{"compound": "Mo3Rh", "space_group": "Pm-3n, #223", "method": "LDA", "D(E) averaged from about 0.4 eV below to about 0.4 eV above E_F [states/eV per atom]": 1.139}
{"compound": "ScZrRuIr", "space_group": "Imm2, #44", "method": "HSE", "D(E) averaged from about 0.4 eV below to about 0.4 eV above E_F [states/eV per atom]": 0.192}
{"compound": "Sc4PdNi2Cu", "space_group": "R-3m", "system": "neutral Pd vacancy, 32-atom cell", "method": "GGA-PBEsol", "D(E) averaged from about 0.4 eV below to about 0.4 eV above E_F [states/eV per atom]": 0.756}
{"compound": "fcc copper", "system": "substitutional bismuth impurity, on 1 of 27 sublattice sites", "method": "AM05", "remark": "doubtful", "D(E) averaged from about 0.4 eV below to about 0.4 eV above E_F [states/eV per atom]": 0.324}
{"compound": "Ta4V3", "space_group": "P6/mmm, #191", "system": "neutral vacancy on the tantalum sublattice (14-fold site), 28-site supercell", "method": "TM", "D(E) averaged from about 0.4 eV below to about 0.4 eV above E_F [states/eV per atom]": 1.102}
{"compound": "Nb3S4", "space_group": "P63/m", "system": "La substituting for Nb, 16.7% La", "method": "r²SCAN", "D(E) averaged from about 0.4 eV below to about 0.4 eV above E_F [states/eV per atom]": 0.393}
{"compound": "Co2Si-type Pd2Sn", "method": "r2SCAN+SOC", "D(E) averaged from about 0.4 eV below to about 0.4 eV above E_F [states/eV per atom]": 0.332}
{"compound": "Sc8Te", "space_group": "P-62m", "system": "neutral B interstitial, 27-atom cell", "method": "r2SCAN+D3(BJ)-ATM+SOC", "D(E) averaged from about 0.4 eV below to about 0.4 eV above E_F [states/eV per atom]": 1.033}